{"formula": "Zr₄Rh₇Si₆", "sg": "Im3̄m", "xc": "DFT-r2SCAN", "reflectance at 450 nm [%]": 51, "reflectance at 550 nm [%]": 49, "reflectance at 633 nm [%]": 53, "reflectance at 650 nm [%]": 55}